{"compound": "YTiNi", "space_group": "#62", "method": "HSE12s", "density of states N(E) averaged over approximately E_F ± 0.4 eV [states/eV per atom]": 0.653}
{"compound": "Rh6AgAuZn4", "space_group": "#139", "method": "HSE06", "density of states N(E) averaged over approximately E_F ± 0.4 eV [states/eV per atom]": 0.559}
{"compound": "MgHf2Ni4Al", "space_group": "#149", "method": "GAM", "density of states N(E) averaged over approximately E_F ± 0.4 eV [states/eV per atom]": 0.672}
{"compound": "Fe2CoNiGe8", "space_group": "#71", "method": "AM05", "density of states N(E) averaged over approximately E_F ± 0.4 eV [states/eV per atom]": 0.410, "spin polarisation in the vicinity of the Fermi level [%]": 16.42, "largest atomic spin magnetic moment [μ_B]": 0.598}
{"compound": "ordered Sr0.5Ca0.5Ni4Sn2", "space_group": "#97", "system": "under biaxial strain of +2.4% in the (110) plane", "method": "r2SCAN", "density of states N(E) averaged over approximately E_F ± 0.4 eV [states/eV per atom]": 0.704, "strain energy [meV atom⁻¹]": 7.654, "direction-averaged in-plane stress σ_ip (positive for tension) [GPa]": 3.188}
{"compound": "CuNiO2", "space_group": "Pmmm", "method": "r2SCAN", "density of states N(E) averaged over approximately E_F ± 0.4 eV [states/eV per atom]": 0.496}
{"compound": "TaTiAl10", "space_group": "R-3", "method": "PBEsol", "density of states N(E) averaged over approximately E_F ± 0.4 eV [states/eV per atom]": 0.452}
{"compound": "CoPt4", "space_group": "#139", "system": "AFM, alternating (001) planes", "method": "r2SCAN", "density of states N(E) averaged over approximately E_F ± 0.4 eV [states/eV per atom]": 1.122, "largest atomic spin magnetic moment [μ_B]": 2.190}
{"compound": "Ti2NbCo6Ni3", "space_group": "#160", "method": "r2SCAN", "density of states N(E) averaged over approximately E_F ± 0.4 eV [states/eV per atom]": 0.939, "G_H [GPa]": 117.5, "Young's modulus E in the Hill approximation [GPa]": 302.0, "elastic constant C11 [GPa]": 396.9, "elastic constant C12 [GPa]": 159.5, "elastic constant C13 [GPa]": 139.2}
{"compound": "Y3HfZn2Al6", "space_group": "R3m", "method": "r2SCAN", "density of states N(E) averaged over approximately E_F ± 0.4 eV [states/eV per atom]": 0.558}
{"compound": "Co2Cu2In2BiSb", "space_group": "P1", "system": "P1 order with 67% unlike pairs", "method": "r2SCAN", "density of states N(E) averaged over approximately E_F ± 0.4 eV [states/eV per atom]": 0.541, "relative energy vs. Pm ordering [meV atom⁻¹]": -2.210}
{"compound": "CoPtNi6Si8", "space_group": "Pm", "method": "r2SCAN", "density of states N(E) averaged over approximately E_F ± 0.4 eV [states/eV per atom]": 0.257}
{"compound": "Fe2Ir3", "space_group": "#12", "system": "spin spiral, turn angle 120°", "method": "LDA", "density of states N(E) averaged over approximately E_F ± 0.4 eV [states/eV per atom]": 1.119, "largest atomic spin magnetic moment [μ_B]": 1.844, "ΔE vs. the FM-start solution [meV per Fe atom]": -51.55}
{"compound": "La4BiS7", "space_group": "#115", "system": "pressure: 4 GPa", "method": "HSE06", "density of states N(E) averaged over approximately E_F ± 0.4 eV [states/eV per atom]": 0.169}
{"compound": "FeGa5", "space_group": "#140", "method": "HSE12", "density of states N(E) averaged over approximately E_F ± 0.4 eV [states/eV per atom]": 0.315, "spin polarisation in the vicinity of the Fermi level [%]": -29.09, "largest atomic spin magnetic moment [μ_B]": 2.917}
{"compound": "tetragonal pentatantalum trisilicide", "method": "BLYP+SOC", "density of states N(E) averaged over approximately E_F ± 0.4 eV [states/eV per atom]": 0.479}